Compound, Space group, Functional, Result
IrNiS4, "P21/c, No. 14", r2SCAN, C44 83.7 GPa; C55 71.2 GPa; C66 77.2 GPa; C15 2.1 GPa; C25 -3.4 GPa; C35 -22.0 GPa
BaCu2(AsO4)2, P-1, r2SCAN, C44 29.3 GPa; C55 33.7 GPa; C66 25.7 GPa; C14 -10.6 GPa; C15 -0.4 GPa; C16 12.1 GPa
Pd4PtSn10, "R-3m, No. 166", r2SCAN, C11 130 GPa; C12 75.9 GPa; C13 76.9 GPa; C33 127 GPa; C44 26.6 GPa; C14 0.8 GPa
Al2CoIr2NiV2, "P-4m2, No. 115", r2SCAN, C11 373 GPa; C12 93.7 GPa; C13 212 GPa; C33 241 GPa; C44 146 GPa; C66 36.6 GPa
NiNb3(PO4)6, P1, r2SCAN+U, C45 -10.6 GPa; C46 -13.0 GPa; C56 -7.6 GPa
NiZr2Te4, Cm, r2SCAN+rVV10, C46 5.8 GPa
Sb4Sc5Te, "I4/m, No. 87", r2SCAN+rVV10, C16 19.3 GPa
C8H4ClN2OTl, "P21/c, No. 14", r2SCAN+rVV10, C11 18.5 GPa; C12 7.2 GPa; C13 8.0 GPa; C22 29.3 GPa; C23 13.7 GPa; C33 26.6 GPa
Al2Pd2Zn, "P-3m1, No. 164", r2SCAN, C11 200 GPa; C12 100 GPa; C13 93.9 GPa; C33 248 GPa; C44 53.2 GPa; C14 -14.7 GPa
BaSrAs2, Cm, r2SCAN+rVV10, C11 82.9 GPa; C12 14.3 GPa; C13 29.6 GPa; C22 78.6 GPa; C23 24.0 GPa; C33 60.9 GPa
Bi6GaNb3O18, "P1, No. 1", r2SCAN, C45 1.0 GPa; C46 -0.4 GPa; C56 -4.0 GPa
La4PdO7, C2/m, r2SCAN, C46 -20.2 GPa
As3GeNa5, "P21/c, No. 14", r2SCAN, C11 54.9 GPa; C12 17.2 GPa; C13 23.5 GPa; C22 44.2 GPa; C23 18.6 GPa; C33 48.7 GPa
NiY2Zn2, "C2/m, No. 12", r2SCAN, C44 45.7 GPa; C55 37.2 GPa; C66 6.9 GPa; C15 -1.6 GPa; C25 7.9 GPa; C35 -4.5 GPa
C2CuRb, "P42/mmc, No. 131", r2SCAN, C11 173 GPa; C12 4.2 GPa; C13 8.5 GPa; C33 18.3 GPa; C44 3.2 GPa; C66 1.7 GPa
ordered LaGa1.5Al0.5, "Fmmm, No. 69", r2SCAN, C44 55.4 GPa; C55 62.3 GPa; C66 55.6 GPa
ordered Zr0.5Ti0.5S2, "C2/m, No. 12", r2SCAN+rVV10, C11 43.1 GPa; C12 11.2 GPa; C13 32.0 GPa; C22 148 GPa; C23 27.9 GPa; C33 101 GPa
CoZn2Zr6, "P-62m, No. 189", r2SCAN, C11 170 GPa; C12 79.7 GPa; C13 66.5 GPa; C33 170 GPa; C44 28.1 GPa
Cu2PtSc4Zn, "R-3m, No. 166", r2SCAN, C11 174 GPa; C12 73.0 GPa; C13 62.0 GPa; C33 184 GPa; C44 42.3 GPa; C14 -12.3 GPa
B4CuLa2Ni4, "C2/m, No. 12", r2SCAN, C44 61.9 GPa; C55 43.3 GPa; C66 106 GPa; C15 16.1 GPa; C25 -3.7 GPa; C35 2.2 GPa
B2HfNi5, "Immm, No. 71", r2SCAN, C11 336 GPa; C12 178 GPa; C13 206 GPa; C22 441 GPa; C23 144 GPa; C33 372 GPa
Na2P2Si, "Ibam, No. 72", r2SCAN, C11 44.7 GPa; C12 38.0 GPa; C13 14.5 GPa; C22 59.5 GPa; C23 11.3 GPa; C33 84.9 GPa
BaSrSn, Pnma, r2SCAN, C11 39.4 GPa; C12 15.3 GPa; C13 15.9 GPa; C22 48.0 GPa; C23 20.3 GPa; C33 44.8 GPa
C8H15AlN4O8P2, "P-1, No. 2", r2SCAN+rVV10, C11 42.8 GPa; C12 19.8 GPa; C13 13.6 GPa; C22 54.5 GPa; C23 18.7 GPa; C33 28.6 GPa
Ga2SSeTe, "Cc, No. 9", r2SCAN+rVV10, C11 48.4 GPa; C12 28.6 GPa; C13 7.5 GPa; C22 81.9 GPa; C23 13.6 GPa; C33 91.1 GPa
Sc2Zr3Ge4, P21/c, r2SCAN, C46 -3.5 GPa
A-site-ordered perovskite Cu3LaO12Ru4, -, r2SCAN, C11 396 GPa; C12 153 GPa; C44 74.1 GPa
(O2)Sb(Cl2)F6, P-1, r2SCAN+rVV10, C11 23.2 GPa; C12 12.2 GPa; C13 10.4 GPa; C22 24.3 GPa; C23 15.4 GPa; C33 15.7 GPa
FeI2, "C2/m, No. 12", r2SCAN+U+rVV10, C11 61.4 GPa; C12 19.0 GPa; C13 7.3 GPa; C22 54.4 GPa; C23 8.0 GPa; C33 24.3 GPa
ordered Cs1.5Rb0.5AuP, "Pm, No. 6", r2SCAN+rVV10, C46 5.5 GPa
GaMg2O6V, "R3, No. 146", r2SCAN, C15 16.6 GPa
HfSe4Sn, "P2/m, No. 10", r2SCAN+rVV10, C46 1.2 GPa